Computed values

## monoclinic TeSe2 [#5]
optPBE-vdW results
remark: doubtful: it relaxed to a cell whose proportions differ from the given one's by over 8%
cell volume per atom: 29.9 Å³ per atom

## rhombohedral titanium(IV) nitride [#166]
PET-OMAD-S (machine-learned potential) results
lowest zone-centre optic mode frequency (negative when imaginary): 41.99 1/cm

## tetragonal RuCo8 [#139]
DFT-PBEsol results
calculated bandgap energy: 0.00 eV

## AgZnAlSe3 [P1]
r2SCAN+D3(BJ)-ATM results
calculated bandgap energy: 1.19 eV

## NaScAg2Cl6 [R3], +1.5% biaxial strain in the (0001) plane, other dimensions held
DFT-r2SCAN results
remark: without LO-TO splitting
highest optical phonon frequency at Γ: 276 1/cm

## C11b Zr2Pd, shear strain of +4.5% between the [110] and [001] directions
EAM (force field) results
lowest zone-centre optic mode frequency (negative when imaginary): 136.0 1/cm

## orthorhombic MgInSc2Ni [#63]
BLYP results
formation enthalpy: -0.37 eV/atom

## rhombohedral BiGaF6 [#148], biaxial ε∥ = +1%, (11-20) plane
DFT-PBEsol results
remark: without LO-TO splitting
highest optical phonon frequency at Γ: 573 1/cm

## alpha-tin monosulfide, under uniaxial strain of -1.5% in the [010] direction
DFT (LDA) results
remark: doubtful: it relaxed to a cell whose proportions differ from the given one's by over 8%
lowest zone-centre optic mode frequency (negative when imaginary): 40.17 1/cm

## trigonal Pb2SnS2Te [#164], at a pressure of 2 GPa
DFT-r2SCAN results
cell volume per atom: 27.4 Å³ per atom

## tetragonal Y2ZnGa [#123]
HISS results
electronic density of states near the Fermi level (within about 0.2 eV): 0.491 states/eV per atom
avg. Fermi velocity vF: 4.739 10⁵ m/s

## cubic TaFeAuAl [#216]
PET-OMat-S (machine-learned potential) results
remark: not the ground state
lowest zone-centre optic mode frequency (negative when imaginary): 124.3 1/cm